Computed values

r2SCAN+rVV10 predicts that KTl2PaI8 [P2/m] has a heat of formation of -0.98 eV/atom.